{"formula": "4H-carborundum", "case": "complex formed by a B atom occupying a Si lattice site and a Mg atom occupying a Si lattice site, 4H polytype, charge -2, spin 1/2, on the quasi-cubic site of Si and the quasi-cubic site of Si, about C1 symmetry, nucleus: Si with 4 C at 1.87 to 1.91 Å, 1.88 Å from the atom with the most spin", "xc": "PBEsol on HSE06 geometries", "remark": "the isotropic part lacks core polarization", "Si-29 contact hyperfine constant [MHz]": 20.1, "axial component b of the ²⁹Si hyperfine tensor (A∥ = a + 2b) [MHz]": 0.63}
{"formula": "diamond cubic Si", "sg": "Fd-3m", "case": "interstitial Cu, charge 0, spin 1/2, about Td symmetry, nucleus: Si with 4 Si at 2.36 Å, 4.69 Å from the atom with the most spin, mean of 4 alike", "xc": "HSE06", "remark": "probably depends on the cell's size; the isotropic part lacks core polarization", "Si-29 contact hyperfine constant [MHz]": -25.7, "axial component b of the ²⁹Si hyperfine tensor (A∥ = a + 2b) [MHz]": -0.34}
{"formula": "zinc-blende SiGe", "case": "Cd atom occupying a Si lattice site, an ordered alloy, charge 0, spin 1, about C3v symmetry, nucleus: Si with 4 Ge at 2.36 to 2.41 Å, 2.36 Å from the atom with the most spin, mean of 3 alike", "xc": "r2SCAN on HSE06 geometries", "remark": "the ground state is unsure; probably depends on the cell's size; the isotropic part lacks core polarization", "Si-29 contact hyperfine constant [MHz]": 2.05, "axial component b of the ²⁹Si hyperfine tensor (A∥ = a + 2b) [MHz]": -0.64}
{"formula": "α-quartz SiO2", "sg": "P3221", "case": "N on O's site next to interstitial Na, charge +1, spin 1/2, about C1 symmetry, nucleus: Si with 3 O at 1.60 to 1.61 Å and 1 N at 1.73 Å, 1.73 Å from the atom with the most spin", "xc": "DD-PBE0 on HSE06 geometries", "remark": "the isotropic part lacks core polarization", "Si-29 contact hyperfine constant [MHz]": 38.4, "axial component b of the ²⁹Si hyperfine tensor (A∥ = a + 2b) [MHz]": -0.72}
{"formula": "zinc-blende gallium monophosphide", "case": "complex formed by a Si atom occupying a Ga lattice site and a Te atom occupying a P lattice site, charge +1, spin 1/2, about C3v symmetry, nucleus: Si with 3 P at 2.24 Å and 1 Te at 2.87 Å, part of the defect and with the most spin", "xc": "PBEsol on HSE06 geometries", "remark": "this charge is never the stable one; the isotropic part lacks core polarization", "Si-29 contact hyperfine constant [MHz]": -217, "axial component b of the ²⁹Si hyperfine tensor (A∥ = a + 2b) [MHz]": -36.9}
{"formula": "hafnium(IV) silicate (HfSiO4)", "sg": "I4_1/amd", "case": "complex formed by a La atom occupying a Hf lattice site and a Si antisite on the Hf site, charge -2, spin 1/2, about C1 symmetry, nucleus: Si with 3 O at 1.71 to 1.77 Å, part of the defect and with the most spin", "xc": "HSE06", "remark": "the isotropic part lacks core polarization", "Si-29 contact hyperfine constant [MHz]": -2477, "axial component b of the ²⁹Si hyperfine tensor (A∥ = a + 2b) [MHz]": -51.6}
{"formula": "ZrSiO4", "sg": "I41/amd", "case": "La on Zr's site next to interstitial H, charge +2, spin 1, about C1 symmetry, nucleus: Si with 4 O at 1.60 to 1.64 Å, 1.64 Å from the atom with the most spin", "xc": "DD-PBE0 on HSE06 geometries", "remark": "the defect's images may have set the spin's place; the isotropic part lacks core polarization", "Si-29 contact hyperfine constant [MHz]": 14.7, "axial component b of the ²⁹Si hyperfine tensor (A∥ = a + 2b) [MHz]": -0.32}
{"formula": "beta-Si3N4", "sg": "P63/m", "case": "Ge on Si's site next to Hf on Si's site, charge -1, spin 1/2, about C1 symmetry, nucleus: Si with 4 N at 1.65 to 1.75 Å, 3.06 Å from the atom with the most spin", "xc": "DD-PBE0 on HSE06 geometries", "remark": "this charge is never the stable one; the isotropic part lacks core polarization", "Si-29 contact hyperfine constant [MHz]": -61.1, "axial component b of the ²⁹Si hyperfine tensor (A∥ = a + 2b) [MHz]": -2.98}